Simulation summary

gaseous Ti(NH2)3, name: triamidotitanium; G0W0@ωB97X-D3(BJ)//ωB97X-D3(BJ) (remark: not checked against measurements); binding energy of the occupied level numbered 1 from the HOMO, degenerate sets counted once: 6.7 eV; binding energy of the occupied level numbered 2 from the HOMO, degenerate sets counted once: 9.4 eV; binding energy of the occupied level numbered 3 from the HOMO, degenerate sets counted once: 9.6 eV; binding energy of the occupied level numbered 4 from the HOMO, degenerate sets counted once: 12.5 eV; binding energy of the occupied level numbered 5 from the HOMO, degenerate sets counted once: 13.2 eV; binding energy of the occupied level numbered 6 from the HOMO, degenerate sets counted once: 15.9 eV
As-vacancy defect close to the HfO₂-on-GaAs(001) interface (GaAs termination: Ga), 1.8 Å into the GaAs from interface 1, the upper cation-terminated (001) face of GaAs against HfO2, at a site bonded to 4 Ga; TASK (remark: one site in one model; the same calculation in HSE06 missed its lab check); (+1/0) charge transition level above the VBM of GaAs: 0.57 eV; (0/-1) charge transition level above the VBM of GaAs: 0.89 eV
reaction SiH2Cl2* → SiH2Cl* + Cl* on Si-terminated IrSi(011) (axes b < a < c) precovered with 8.9 Cl per nm², 1.57 nm² cell; optB88-vdW//rev-vdW-DF2 (remark: not checked against measurements; the layer rearranges into a higher form than its reference, and a lower one may exist); reaction energy with each species adsorbed separately: 0.13 eV
HCOOH on the clean wurtzite ZnO(101̄0) surface, coverage 0.75 per nm², intact; rev-vdW-DF2//r2SCAN+rVV10 (remark: at best metastable, as a reacted form is lower in r2SCAN+rVV10); E_ads (negative for stable adsorption): -0.86 eV
Si/1H-WS₂ (one Si atom, free-standing monolayer, one top-side V_S); RPBE-D3(0) on r2SCAN+rVV10 geometries (remark: barely checked against measurements); adsorption energy E_ads at the most favourable site (referenced to the free atom, positive means bound): 3.49 eV; lowest-energy-site energy relative to adsorption on the pristine layer: -2.08 eV
post-reactive complex in the gas-phase reaction of SiF₃OCH₃ with CH₃OH to give SiF₂(OCH₃)₂ and HF, singlet; ωB97X-D3(BJ); entropy with respect to the infinitely separated reactants (298 K, 1 bar): -138.3 J/(mol K); Hirshfeld charge of the first reactant fragment: -0.11 e
amorphous In-Zn oxide (In:Zn = 5:1), O atom (neighbours In at 2.06 Å (which has 6 O), In at 2.07 Å (6 O), In at 2.20 Å (6 O)), defect-free, quenched sample 3, 1 eV broadening, energy scale calibrated to ZnO's measured peak; r2SCAN with a full core hole (remark: such values missed their lab check; a learned potential made the glass); O K-edge onset energy (σ = 0.25 Mb): 531.41 eV; O K-edge XAS centroid (528–548 eV): 538.27 eV; oxygen K-edge absorption peak energy (1st of 2 peaks): 533.1 eV; hν at the 2nd of 2 O K-edge absorption maxima: 536.4 eV
ZnSnO₃ glass, reaction Zn-O + H2 → Zn-H + H-O of one molecule with one Zn-O bond, at one 2.07 Å bond picked for a low transition state, with the attacked Zn bonded to 4 O, and the leaving O to 3 Zn and 1 Sn at angles of 97°, 111° and 125° to the bond; PBE0-D3(BJ) on r2SCAN+rVV10 geometries (remark: the same calculation in r2SCAN+rVV10 missed its lab check on reaction energies; a learned potential made the glass; the search is unsure in glasses with a metal; reducing the cations instead may be far more favourable; includes a lasting rearrangement of the glass); ΔE_rxn (vs. free molecule + empty glass, negative = favourable): 0.58 eV
amorphous SiCN:H dielectric whose H atomic fraction is 21% (represented by Si₄₆N₃₂C₂₆H₂₈), reaction Si-H + H2 → Si-H + H2 of one molecule with one Si-H bond, at one 1.47 Å bond picked for a low transition state, with the attacked Si bonded to 1 H, 2 N and 1 C, and the leaving H to 1 Si, at the transition state; r2SCAN+rVV10 (remark: the glass is a bond-switching model; the highest of 2 saddles; the H passes by way of another atom); Bader effective charge of the Si being attacked: 2.78 e; net atomic charge of the leaving H from Bader analysis: -0.44 e; Bader charge of the molecule's attacking hydrogen: -0.66 e; QTAIM charge of the transferred H atom: 0.31 e
gaseous BH2(OiPr), name: isopropoxyborane; binary-encounter-Bethe (BEB) theory on G0W0 levels//ωB97X-D3(BJ) (remark: not checked against measurements); electron energy E_max at peak ionization cross section: 78 eV
beta-silicon nitride, boron-for-silicon substitution next to a carbon-for-nitrogen substitution, on the N site with 3 Si neighbours at a mean 1.73 Å, net spin 1 μB at charge +1 and 0 μB at charge 0; DD-r2SCAN (remark: such values missed their lab check); photon energy of vertical emission on electron capture at charge +1, if radiative: 3.48 eV; vertical photoionization energy for hole emission from charge state +1: 3.47 eV
the reaction MoOCl4(g) + 3 SiH4(g) → MoSi2(s) + SiCl4(g) + 5 H2(g) + H2O(g); rev-vdW-DF2 (remark: this method missed its lab check, putting depositions too far uphill); reaction energy (electronic): -4.17 eV; Gibbs free energy change at 200 °C for gaseous reactants and products each at 1 bar: -5.53 eV; Gibbs free energy change at 300 °C for gaseous reactants and products each at 1 bar: -5.82 eV; Gibbs free energy change at 400 °C for gaseous reactants and products each at 1 bar: -6.11 eV